Calculated properties

crystal, space group, functional, result
AuI, "P4_2/ncm, #138", r2SCAN+rVV10, field gradient Vzz (Au) -26.5 ×10²¹ V/m²; field gradient's asymmetry (Au) 0.33; quadrupole coupling size (Au) 350 MHz; highest NQR line (Au) 178 MHz
SrLaPt2Zn2, "P-3m1, #164", r2SCAN, field gradient Vzz (Pt) 22.6 ×10²¹ V/m²; field gradient's asymmetry (Pt) 0.00
NaIr4P12, "Im-3, #204", r2SCAN, field gradient Vzz (Ir) -2.66 ×10²¹ V/m²; field gradient's asymmetry (Ir) 0.00; quadrupole coupling size (Ir) 52.5 MHz; highest NQR line (Ir) 26.3 MHz
TiMnPt2, "Pmmm, #47", r2SCAN, field gradient Vzz (Pt) 10.4 ×10²¹ V/m²; field gradient's asymmetry (Pt) 0.35
Hf4VIr3, I4/mmm, r2SCAN, field gradient Vzz (Hf) -5.78 ×10²¹ V/m²; field gradient's asymmetry (Hf) 0.31; quadrupole coupling size (Hf) 471 MHz; highest NQR line (Hf) 100 MHz
YIrZn2, "Pnma, #62", r2SCAN, field gradient Vzz (Ir) 35.0 ×10²¹ V/m²; field gradient's asymmetry (Ir) 0.26; quadrupole coupling size (Ir) 691 MHz; highest NQR line (Ir) 349 MHz
Au3VTe4, "P-43m, #215", r2SCAN+rVV10, field gradient Vzz (Au) -9.65 ×10²¹ V/m²; field gradient's asymmetry (Au) 0.00; quadrupole coupling size (Au) 128 MHz; highest NQR line (Au) 63.8 MHz
IrCu3, R-3m, r2SCAN, field gradient Vzz (Ir) 12.2 ×10²¹ V/m²; field gradient's asymmetry (Ir) 0.00; quadrupole coupling size (Ir) 242 MHz; highest NQR line (Ir) 121 MHz
ScAg2Au, "Pmmn, #59", r2SCAN, field gradient Vzz (Au) -13.9 ×10²¹ V/m²; field gradient's asymmetry (Au) 0.28; quadrupole coupling size (Au) 183 MHz; highest NQR line (Au) 92.9 MHz
PtAu3, "I4/mmm, #139", r2SCAN, field gradient Vzz (Pt) -0.67 ×10²¹ V/m²; field gradient's asymmetry (Pt) 0.00
Sr2RuIrSi2, "P-4m2, #115", r2SCAN, field gradient Vzz (Ir) 21.4 ×10²¹ V/m²; field gradient's asymmetry (Ir) 0.00; quadrupole coupling size (Ir) 423 MHz; highest NQR line (Ir) 211 MHz
Rb2OsCl5F, I4mm, r2SCAN+rVV10, field gradient Vzz (Os) 27.8 ×10²¹ V/m²; field gradient's asymmetry (Os) 0.00
Rh3IrCu, "P-1, #2", r2SCAN, field gradient Vzz (Ir) 6.81 ×10²¹ V/m²; field gradient's asymmetry (Ir) 0.32; quadrupole coupling size (Ir) 134 MHz; highest NQR line (Ir) 68.3 MHz
Ni5IrSe12, "C2/m, #12", r2SCAN+rVV10, field gradient Vzz (Ir) 12.6 ×10²¹ V/m²; field gradient's asymmetry (Ir) 0.01; quadrupole coupling size (Ir) 248 MHz; highest NQR line (Ir) 124 MHz
HgInF, P4/nmm, r2SCAN, field gradient Vzz (Hg) 4.47 ×10²¹ V/m²; field gradient's asymmetry (Hg) 0.00; quadrupole coupling size (Hg) 41.8 MHz; highest NQR line (Hg) 20.9 MHz
NbNiAuAl, "P4mm, #99", r2SCAN, field gradient Vzz (Au) -6.91 ×10²¹ V/m²; field gradient's asymmetry (Au) 0.00; quadrupole coupling size (Au) 91.5 MHz; highest NQR line (Au) 45.7 MHz
AuZn5, "Cm, #8", r2SCAN, field gradient Vzz (Au) 5.33 ×10²¹ V/m²; field gradient's asymmetry (Au) 0.39; quadrupole coupling size (Au) 70.5 MHz; highest NQR line (Au) 36.1 MHz
Ruddlesden–Popper Sr3Ir2O7, "I4/mmm, #139", r2SCAN, field gradient Vzz (Ir) -5.31 ×10²¹ V/m²; field gradient's asymmetry (Ir) 0.00; quadrupole coupling size (Ir) 105 MHz; highest NQR line (Ir) 52.4 MHz
Y2AuAl6Si4, "R-3m, #166", r2SCAN, field gradient Vzz (Au) 7.85 ×10²¹ V/m²; field gradient's asymmetry (Au) 0.00; quadrupole coupling size (Au) 104 MHz; highest NQR line (Au) 51.9 MHz
La8IrIn2, C2/m, r2SCAN, field gradient Vzz (Ir) 30.1 ×10²¹ V/m²; field gradient's asymmetry (Ir) 0.70; quadrupole coupling size (Ir) 595 MHz; highest NQR line (Ir) 321 MHz
Y3Ir2Ge4, C2/m, r2SCAN, field gradient Vzz (Ir) 22.3 ×10²¹ V/m²; field gradient's asymmetry (Ir) 0.46; quadrupole coupling size (Ir) 440 MHz; highest NQR line (Ir) 228 MHz
La2IrGa3, Fmmm, r2SCAN, field gradient Vzz (Ir) 45.1 ×10²¹ V/m²; field gradient's asymmetry (Ir) 0.02; quadrupole coupling size (Ir) 890 MHz; highest NQR line (Ir) 445 MHz
PtPb4, "P4/nbm, #125", r2SCAN, field gradient Vzz (Pt) 6.96 ×10²¹ V/m²; field gradient's asymmetry (Pt) 0.00
NbV2Pt, "P4_2/mmc, #131", r2SCAN, field gradient Vzz (Pt) 2.16 ×10²¹ V/m²; field gradient's asymmetry (Pt) 0.88